1. gaseous YH(NHMe)2, name: hydridobis(methylamido)yttrium: binary-encounter-Bethe (BEB) theory on G0W0 levels//ωB97X-D3(BJ) (remark: not checked against measurements) Maxwell-averaged electron ionisation rate coefficient ⟨σv⟩ at Te = 2 eV 1e-15 m³/s, Maxwell-averaged electron ionisation rate coefficient ⟨σv⟩ at Te = 3 eV 6.3e-15 m³/s, Maxwell-averaged electron ionisation rate coefficient ⟨σv⟩ at Te = 5 eV 3.3e-14 m³/s, Maxwell-averaged electron ionisation rate coefficient ⟨σv⟩ at Te = 10 eV 1.4e-13 m³/s
2. β-Si3N4(0001) with 6.0 F and 6.0 NH per nm², one impact of a neutral 50 eV Ar atom, incident along the normal, on a line that passes 0.15 Å from H 0.7 Å above the top and 0.52 Å from N 0.2 Å below the top, slab at 0 K, at the moment of the greatest force on the projectile: DFT-r2SCAN (remark: not checked against measurements; one trajectory, not a mean) potential energy U, with U = 0 for the slab at rest and the projectile infinitely far away 11.81 eV
3. c-Si, Ga(Si)-Niᵢ pair, charge 0, spin 1/2, about Cs symmetry, nucleus: Si with 4 Si at 2.34 to 2.36 Å, 4.51 Å from the atom with the most spin, mean of 2 alike: DFT-HSE06 (remark: the isotropic part lacks core polarization) A_iso(²⁹Si) -16.0 MHz, ²⁹Si dipolar hyperfine coupling T (A∥ = a_iso + 2T) -3.11 MHz
4. Au at the Σ19 (116)[11̄0] symmetric tilt grain boundary in bcc Mo, Γ = 1/0.61 atoms/nm²: RPBE (remark: the same calculation in r2SCAN missed its lab check) ΔE_seg for the most stable segregation site, bulk Mo substitutional reference (negative = attractive) -1.30 eV
5. α-cristobalite SiO2(101) with 4.9 single silanols per nm², etch step (*O)3Si(CH3) + OH(g) → (*O)3Si(CH2•) + H2O(g) (OH• taking H), 1.63 nm² cell: HSE06-D3(BJ)//r2SCAN+rVV10 (remark: this method missed its lab check on barriers; a barrierless path may exist; semilocal DFT tends to lower or remove radicals' barriers) Ea (from the adsorbed state) 0.05 eV, transition state energy ETS referenced to the free reactants -0.44 eV, backward barrier from the surface-bound products 0.84 eV, effective activation energy Ea,eff (largest rise from any state to any subsequent state, desorption included) 0.62 eV
6. amorphous phase of In-Ga-Zn-O with 1:2:1 cation stoichiometry, metal with a share of the trapped electrons at an O vacancy holding one H (charge -1; with two electrons trapped on metals): HSE06 on r2SCAN geometries (remark: such values missed their lab check; a learned potential made the glass; some sites may ionize in a larger cell; some sites aren't minima in HSE06; some sites include a lasting rearrangement of the glass; most sites are probably less stable than at charge +1) absolute ⁷¹Ga C_Q (mean of 21 sites where that metal is Ga) 22.3 MHz, smallest magnitude of the ⁷¹Ga quadrupole coupling constant C_Q over 21 sites where the metal is Ga 6.7 MHz, highest gallium-71 quadrupolar coupling magnitude C_Q across 21 sites where the atom is gallium 34.6 MHz, standard deviation (1σ) of the magnitude of the ⁷¹Ga quadrupolar coupling constant C_Q over 21 sites where that atom is Ga 8.5 MHz
7. TaN (P-6m2), free-standing 3.03 nm thick (0001) film, 21 atomic layers, both faces Ta-terminated, 300 K, current along [1-100]: RPBE on rescaled r2SCAN geometries (remark: not checked against measurements; functionals differ widely on its moments) ballistic-limit G/W 9.48 G₀/nm, specific ballistic conductance Gb/A 0.240 ×10¹⁵ S/m², bulk-normalized ballistic conductance per area 5.82, CRTA conductivity divided by the bulk value at identical τ 5.14
8. baddeleyite (ZrO₂), Cl(O)-Sr(Zr) pair, charge -2, spin 1/2, on the O site with 3 Zr at a mean 2.09 Å, about C1 symmetry, nucleus: Zr with 7 O at 2.05 to 2.27 Å, 5.57 Å from the atom with the most spin: DFT-HSE06 (remark: hardly checked against measurements for such a metal; much of the isotropic part may be the PAW potential's error; the isotropic part is numerically unsure by about 3 MHz; the orbital term is left out, and may be large; the isotropic part lacks core polarization) ⁹¹Zr hyperfine interaction tensor eigenvalue closest to zero -4.74 MHz, intermediate-magnitude principal value of the ⁹¹Zr hyperfine tensor -5.48 MHz, ⁹¹Zr principal hyperfine coupling constant of largest magnitude -5.82 MHz
9. polar orthorhombic (Pca21) HfO2 with Sc on 3.12% of the cation sites and V on 3.12% of the cation sites, stress-free, one quasi-random Hf30ScVO64 cell, uniform polarization reversal with the polar and spacer layers swapping roles: HSE06 on r2SCAN+rVV10 geometries (remark: another path to the same state is lower) calculated energy band gap (at the transition state) 3.62 eV
10. HfCpCl adsorbed on Hf/N-terminated HfN(100): rev-vdW-DF2 Bader charge on the adsorbate (net) -0.22 e, ΔΦ_ads at an area of 1.03 nm² per adsorbate 0.28 eV, harmonic ν_max of the adsorbate 3152 1/cm
11. Cl_i in a-In-Zn-O (In:Zn = 1:2), averaged over sites: r2SCAN + transition-state theory (remark: a learned potential made the glass; not checked against measurements; a lower hop is often missed; one hop doesn't show how mobile it is) log10(rate/s⁻¹) of the lowest-barrier Cl hop to a new site, q = -1, T = 100 °C -2.1, log10(rate/s⁻¹) of the lowest-barrier Cl hop to a new site, q = -1, T = 250 °C 2.0, log10(rate/s⁻¹) of the lowest-barrier Cl hop to a new site, q = -1, T = 400 °C 4.3
12. gaseous GaMe2(iBu), name: isobutyldimethylgallium: CCSD(T)//ωB97X-D3(BJ) (remark: not checked against measurements; the ion is at best metastable) adiabatic electron affinity (AEA) -0.05 eV, anion VDE 0.69 eV